## HfTiN in Cmmm
PBEsol results
density of states within about 0.2 eV of the Fermi level: 0.452 states/eV per atom

## RhPd₂, (0001)-oriented slab, about 14 Å thick ({111} on the underlying cubic axes)
PBE results
density of states within about 0.2 eV of the Fermi level: 2.139 states/eV per atom

## TiAl2 in Cmmm, (010) surface, 6.0 Å film
PBE results
density of states within about 0.2 eV of the Fermi level: 0.413 states/eV per atom

## Ta2NbN3 in P-62m, (10-10) surface, 17.7 Å film
PBE results
density of states within about 0.2 eV of the Fermi level: 0.302 states/eV per atom

## rock-salt ScBi
revPBE results
density of states within about 0.2 eV of the Fermi level: 0.192 states/eV per atom
mean Fermi velocity: 6.468 10⁵ m/s

## LuB₂, (112̄0)-oriented slab, about 10 Å thick
LDA results
density of states within about 0.2 eV of the Fermi level: 0.411 states/eV per atom

## TaMo in Pm-3m, (110) surface, 13.6 Å film
PBE results
density of states within about 0.2 eV of the Fermi level: 0.775 states/eV per atom

## AuSbTe₂ in R3m
SCAN results
density of states within about 0.2 eV of the Fermi level: 0.577 states/eV per atom
mean Fermi velocity: 8.612 10⁵ m/s

## ordered Hf₀.₅Zr₀.₅As₂ in Pmn2₁, (100) facet, 5.5 Å film
PBE results
density of states within about 0.2 eV of the Fermi level: 0.435 states/eV per atom

## Ca₂N in R3̄m, (112̄0) facet, 5.3 Å film
LDA results
density of states within about 0.2 eV of the Fermi level: 0.629 states/eV per atom

## WC-type NbN, (112̄0) facet, 8.9 Å film
LDA results
density of states within about 0.2 eV of the Fermi level: 0.578 states/eV per atom

## Nb₃B₂ in P4/mbm, (100) facet, 6.2 Å film
r2SCAN+rVV10 results
density of states within about 0.2 eV of the Fermi level: 0.776 states/eV per atom

## monoclinic NbTe₂ in C2/m, (010) facet, 7.2 Å film
PBEsol results
density of states within about 0.2 eV of the Fermi level: 0.577 states/eV per atom

## Li₃Mo₂AlO₆ in C2/m, (100) facet, 13.5 Å film
LDA results
density of states within about 0.2 eV of the Fermi level: 0.248 states/eV per atom

## TiGeSi in Fdd2, (100) surface, 6.1 Å film
PBEsol results
density of states within about 0.2 eV of the Fermi level: 0.770 states/eV per atom

## B20 RhSn, (001) facet, 5.1 Å film
PBE results
density of states within about 0.2 eV of the Fermi level: 0.488 states/eV per atom

## Ni2B in I4/mcm, (100) surface, 5.0 Å film
LDA results
density of states within about 0.2 eV of the Fermi level: 0.630 states/eV per atom

## TiNbRu2 in P4/mmm, (110) surface, 4.3 Å film
PBE results
remark: doubtful
density of states within about 0.2 eV of the Fermi level: 0.817 states/eV per atom

## HfZrN2 in P-6m2, (11-20) surface, 9.4 Å film
PBE results
density of states within about 0.2 eV of the Fermi level: 0.499 states/eV per atom

## 1T-TaS₂, isolated sheet, 3 layers
r²SCAN results
density of states within about 0.2 eV of the Fermi level: 0.463 states/eV per atom

## ZrNbC₂ in R3̄m, (112̄0) facet, 9.6 Å film
PBE results
density of states within about 0.2 eV of the Fermi level: 0.368 states/eV per atom

## CuPt-type PtAg, (101̄0) facet, 4.1 Å film
PBEsol results
remark: doubtful
density of states within about 0.2 eV of the Fermi level: 0.729 states/eV per atom

## CuInAl in Fmmm, (110) facet, 6.6 Å film
PBE results
density of states within about 0.2 eV of the Fermi level: 0.366 states/eV per atom

## ZrCuSiAs in P4/nmm, (100) surface, 5.5 Å film
PBEsol results
density of states within about 0.2 eV of the Fermi level: 0.602 states/eV per atom